O vacancy near the amorphous ZrO2/amorphous Al2O3 interface (5.4 Å into the a-ZrO2 from interface 1) was studied in HISS (remark: one site in one model; shallow levels aren't counted; a lower structure may be missing), where its energetically favored charge state with the Fermi level at the top of the valence band of amorphous ZrO2 equals 2 e and its thermodynamically stable charge state for E_F at the a-ZrO2 CBM equals 0.00 e.

Within HSE06 ΔSCF on r2SCAN+rVV10 geometries, a Cl atom (in Cl2P; bonded to P, and to Hf of the surface; one of 2 alike) of reacted PCl3 (split into Cl2P (on Hf and O) and Cl (on Hf)) on bare monoclinic-phase HfO2 (-111) substrate (adsorption density 0.76 nm⁻²) (remark: not checked against measurements; other products may be lower) is found to have a ΔBE(Cl 2p3/2) vs. Cl bonded to P in PCl3(g) of -1.45 eV.

Within rev-vdW-DF2, the band of the Hf-O stretch of OH bonded to Hf (mixed with the motion of the slab's own bonds; the highest in wavenumber of 3 such; one mode per cell) at the reacting site before the step Hf-O-H* + InMe3 → Hf-O-InMe2* + CH4 (earlier: HfCl4 binds at O-H and loses Cl as HCl, then H2O replaces the grafted group's Cl with OH, releasing HCl (three times)) on α-cristobalite SiO2(101) with 4.9 single silanols per nm² (1.6 nm² cell) (remark: not checked against measurements; less sure, as it couples to atoms that were held) is found to have an IR band intensity per simulation cell (electric field along the surface normal) of 90 km/mol.

Vacancy-mediated migration of germanium in Nb2N (P-31m, No. 162) (substituting for Nb, as a complex with a vacant Nb site) was studied in RPBE on r2SCAN geometries (remark: not checked against measurements), where its solute–vacancy binding enthalpy at 0 K (positive when the pair is bound) equals 0.78 eV.